Calculated properties

titanium silicon carbide (Ti3SiC2) (space group P63/mmc, No. 194), Li at the Si position; r²SCAN; local magnetic moment on Li 0 Bohr magnetons; defect relaxation volume 4.4 Å³; closest Li-Ti contact 2.76 Å; closest Li-Si contact 2.87 Å